First-principles data

We ran r²SCAN+rVV10 on a wurtzite AlN(0001) thin-film capacitor with its top and bottom W(110) electrodes shorted together (8 cation planes thick, bcc W strained to fit the film, abrupt single-domain model, polarized from bottom to top, with one N vacancy in the layer of cation plane 6 from the bottom, one per 42 Å², neutral cell) (remark: not checked against measurements) and found that its distance from the emptied site to the nearest Al (after relaxation) is 1.90 Å.